## a-SiO2 with 4.1 surface OH sites per nm², band of the Si-O stretch of OH bonded to Si (mixed with the Si-O stretch of O bonded to Hf and Si; one mode per cell) at the reacting site before the step O-H* + (O)2HfCl2* → (O)3HfCl* + HCl (earlier: HfCl4 binds at O-H and loses Cl as HCl, then the grafted group loses Cl as HCl to another O-H), A_cell = 1.5 nm²
rev-vdW-DF2 results
remark: not checked against measurements; one small patch, and a learned potential made the glass
IR band intensity per simulation cell (electric field along the surface normal): 0.8 km/mol